Calculated properties

L12 Ni₃Fe in Pm-3m, no. 221, substitutional manganese impurity at the nickel site, 1-in-24 replacement by GGA-PBEsol => substitution energy 0.51 eV
trigonal Ca₃Cu₂Zn₂Sb₄ in P-3m1, no. 164, substitutional lithium impurity at the zinc site, 1-in-6 replacement by GGA-PBEsol => density of electronic states g(E) within roughly 0.4 eV on either side of the Fermi level 0.141 states/eV per atom
trigonal In₃AlP₂As₂ in P3m1, no. 156, substitutional silicon impurity at the arsenic site (next to 4 In), 1-in-8 replacement by HSE (remark: doubtful: it includes the strain energy of another functional's geometry) => substitution energy 1.83 eV
Cr4BiSe8 in R-3m, neutral Se vacancy (site 1 of 2), 26-atom cell, from the pure elements by MACE-MPA-0 (machine-learned potential) => ΔEf 1.41 eV
orthorhombic NiAg₁₁Sn₄ in Pmm2, no. 25, substitutional bismuth impurity at the tin site (site 1 of 4), 1-in-8 replacement by r²SCAN => density of electronic states g(E) within roughly 0.4 eV on either side of the Fermi level 0.319 states/eV per atom
hexagonal Cu₅Al(10-10) surface in P-62m, no. 189, 3.8 Å thick film by vdW-DF3-opt2 => calculated E_gap 0.00 eV
tetragonal ZrTiAs in I4/mmm, no. 139 by GGA-PBEsol => density of electronic states g(E) within roughly 0.2 eV on either side of the Fermi level 0.539 states/eV per atom
Ba2GaTe4 in P21/m by GGA-PBEsol (remark: doubtful) => density of electronic states g(E) within roughly 0.4 eV on either side of the Fermi level 0.033 states/eV per atom